Simulation summary

Calculations on N-site Au in hafnium nitride (Fm-3m, cubic) (chemical-potential range limited by precipitation of the pure elements or by vacancies forming spontaneously, without other compounds as competing phases) with RPBE on r²SCAN geometries (remark: not checked against measurements) yield a heat of solution of bulk gold at the Hf-rich limit of 4.47 eV and a heat of solution of bulk gold at the N-rich limit of 5.24 eV.
With optB86b-vdW on r²SCAN geometries, we obtain for Ni on Ta's site in TaSi2 (P6222) (remark: not checked against measurements) a heat of solution of nickel (references: bulk Ni and bulk Ta) of 2.14 eV.
With DFT-r2SCAN, we obtain for Ti on Ni's site in NiAl (Pm-3m) (rich limits set by the pure elements or spontaneous vacancies, ignoring other compounds) (remark: not checked against measurements) a heat of solution of bulk titanium at the Ni-rich limit of 1.88 eV and a heat of solution of bulk titanium at the Al-rich limit of 0.83 eV.
With DFT-r2SCAN, we obtain for H_i in titanium monosilicide (Pnma, no. 62) (ground-state configuration, H adjacent to 4 Ti and 4 Si, H2 gas as the H reservoir) (remark: not checked against measurements) a heat of solution without zero-point correction of 0.22 eV and a solution energy E_sol including zero-point energy of 0.26 eV.
Calculations on an extra Ba atom in amorphous fluorosilicate glass (SiOF) with 7% F (defect charge +1, EF at mid-gap, mean over cells (lowest-energy site in each)) with DFT-r2SCAN (remark: not checked against measurements; the glass is a bond-switching model) yield an incorporation energy with respect to bulk Ba of -1.40 eV and a solution energy referenced to the isolated Ba atom of -3.41 eV.
Calculations on Na on Al's site in CuAl2 (I4/mcm) (rich limits set by the pure elements or spontaneous vacancies, ignoring other compounds) with optB86b-vdW on r²SCAN geometries (remark: not checked against measurements) yield a heat of solution of bulk sodium at the Cu-rich limit of 0.78 eV and a heat of solution of bulk sodium at the Al-rich limit of 1.02 eV.
Calculations on carbon trapped by the silicon vacancy in trinickel silicide (Pm-3m, no. 221) (C with 4 Ni neighbors, incl. vacancy formation, μ_C from diamond, μ_Si from pure Si) with r²SCAN+rVV10 on rescaled r²SCAN geometries (remark: not checked against measurements) yield a heat of solution without zero-point correction of 4.51 eV.
With r²SCAN+rVV10 on rescaled r²SCAN geometries, we obtain for interstitial Cl in Ir (Fm-3m) (most stable site, Cl next to 4 Ir, Cl taken from Cl2 gas) (remark: not checked against measurements; the small cell strains the interstitial, raising its energy) a heat of solution without zero-point correction of 8.23 eV and a ΔE_sol (with r2SCAN ZPE correction) of 8.30 eV.
Calculations on one H2O molecule in HfAl2O5 (amorphous) (lowest-energy solute site in one amorphous cell, centred 2.27 Å from the nearest atom of the solute-free host, minimum solute–host separation r(H–O) = 1.44 Å) with rev-vdW-DF2 on r²SCAN+rVV10 geometries (remark: not checked against measurements; a learned potential made the glass; for the intact gas, which may also react with the glass) yield a binding energy of the dissolved species in the host (free gas as zero, negative if bound) of -0.31 eV.
With RPBE on rescaled r²SCAN geometries, we obtain for hydrogen trapped by the boron vacancy in tantalum diboride (P6/mmm, no. 191) (H adjacent to 3 Ta and 4 B, including the cost of creating the B vacancy, relative to gas-phase H2 and pure boron) (remark: not checked against measurements; the real crystal is probably full of vacancies, unlike this ideal one) a heat of solution without zero-point correction of 0.63 eV and a ΔE_sol (with r2SCAN ZPE correction) of 0.70 eV.
With rev-vdW-DF2 on r²SCAN+rVV10 geometries, we obtain for one He atom in amorphous SiOCN with 11 at.% H (Si40O40N18C10H14 model) (lowest-energy solute site in one amorphous cell, centred 2.88 Å from the nearest atom of the solute-free host, minimum solute–host separation r(He–H) = 2.87 Å) (remark: not checked against measurements; the glass is a bond-switching model) a binding energy of the dissolved species in the host (free gas as zero, negative if bound) of -0.06 eV.
With r²SCAN+rVV10, we obtain for one H2 molecule in amorphous SiO2 (densified) (lowest-energy solute site in one amorphous cell, centred 2.64 Å from the nearest atom of the solute-free host, minimum solute–host separation r(H–O) = 2.47 Å) (remark: not checked against measurements; the glass is a bond-switching model) a binding energy of the dissolved species in the host (free gas as zero, negative if bound) of -0.07 eV and a ZPE correction to the solution energy of 0.12 eV.
Calculations on Ag_i in tantalum monocarbide (Fm-3m, no. 225) with PBEsol on r²SCAN geometries (remark: not checked against measurements; it pushes an atom of C off its site) yield an E_sol(Ag) vs. bulk Ag of 10.42 eV.
Calculations on Hf_Rh in rhodium metal (Fm-3m, no. 225) with PBEsol on r²SCAN geometries (remark: not checked against measurements) yield an E_sol(Hf) vs. bulk Hf of -2.32 eV.
With DD-PBE0 on r²SCAN geometries, we obtain for an extra Zn atom in densified amorphous SiO2 (defect charge +1, EF at mid-gap, mean over cells (lowest-energy site in each)) (remark: not checked against measurements; the glass is a bond-switching model) a solution energy referenced to the isolated Zn atom of 0.35 eV.
Calculations on Mg_Si in nickel monosilicide (Pnma, no. 62) with DFT-r2SCAN (remark: not checked against measurements) yield a heat of solution of magnesium (references: bulk Mg and bulk Si) of 0.55 eV.
Calculations on Ru_Si in titanium disilicide (Fddd, no. 70) (rich conditions defined by equilibrium with the elemental solids or by vacancy formation energies falling to zero, other intermetallic or compound phases disregarded) with PBEsol on r²SCAN geometries (remark: not checked against measurements) yield a heat of solution of bulk ruthenium at the Ti-rich limit of 0.56 eV and a heat of solution of bulk ruthenium at the Si-rich limit of 1.56 eV.
Calculations on O_i in iridium monosilicide (Pnma, no. 62) (ground-state configuration, O adjacent to 1 Si and 3 Ir, O2 gas as the O reservoir) with DFT-r2SCAN (remark: not checked against measurements) yield a heat of solution without zero-point correction of 0.09 eV and a solution energy E_sol including zero-point energy of 0.13 eV.
With RPBE on rescaled r²SCAN geometries, we obtain for O_i in titanium aluminide (P4/mmm, no. 123) (ground-state configuration, O adjacent to 1 Al and 4 Ti, O2 gas as the O reservoir) (remark: not checked against measurements; run without spin, though r2SCAN would give the crystal moments) a heat of solution without zero-point correction of -3.03 eV and a ΔE_sol (with r2SCAN ZPE correction) of -2.99 eV.
With r²SCAN+rVV10, we obtain for one H2 molecule in Ta2O5 (amorphous) (lowest-energy solute site in one amorphous cell, centred 2.66 Å from the nearest atom of the solute-free host, minimum solute–host separation r(H–O) = 2.41 Å) (remark: not checked against measurements; a learned potential made the glass) a binding energy of the dissolved species in the host (free gas as zero, negative if bound) of -0.14 eV and a ZPE correction to the solution energy of 0.09 eV.
Calculations on one H2O molecule in TiO2 (amorphous) (lowest-energy solute site in one amorphous cell, centred 2.18 Å from the nearest atom of the solute-free host, minimum solute–host separation r(H–O) = 1.60 Å) with r²SCAN+rVV10 (remark: not checked against measurements; a learned potential made the glass; for the intact gas, which may also react with the glass) yield a binding energy of the dissolved species in the host (free gas as zero, negative if bound) of -0.57 eV and a ZPE correction to the solution energy of 0.12 eV.
Calculations on an extra Na atom in amorphous SiBCN with 8% H (charge +1, Fermi level at mid-gap, mean over cells' lowest sites) with HSE06 on r²SCAN geometries (remark: not checked against measurements; the glass is a bond-switching model; the guest binds to a flaw of the glass in some cells; the glass settled further in some cells) yield a solution energy referenced to the isolated Na atom of -2.44 eV.
Calculations on one Ar atom in amorphous ZrO2 (at one cell's lowest site, centred 2.24 Å from the nearest atom of the undisturbed glass, closest contact Ar to O 2.59 Å) with PBE0-D3(BJ) on r²SCAN+rVV10 geometries (remark: not checked against measurements; a learned potential made the glass) yield a binding energy of the dissolved species in the host (free gas as zero, negative if bound) of 1.21 eV.
Calculations on Mg_W in tungsten disilicide (I4/mmm, no. 139) (rich conditions defined by equilibrium with the elemental solids or by vacancy formation energies falling to zero, other intermetallic or compound phases disregarded) with optB86b-vdW on r²SCAN geometries (remark: not checked against measurements; may not be converged with the cell's size) yield a heat of solution of bulk magnesium at the W-rich limit of 2.76 eV and a heat of solution of bulk magnesium at the Si-rich limit of 1.84 eV.